First-principles data

| Crystal | Case | Theory | Remark | Nuclear quadrupole interaction constant C_Q(¹¹⁵In) [MHz] | Asymmetry η_Q of the quadrupole coupling tensor |
|---|---|---|---|---|---|
| amorphous InGaZnO4 (cooled at 3 K/ps) | In atom (bonded to 6 O at 2.10 to 2.26 Å), defect-free, quenched sample 7 | r²SCAN | such values missed their lab check, which had only other elements; a learned potential made the glass | 188 | 0.19 |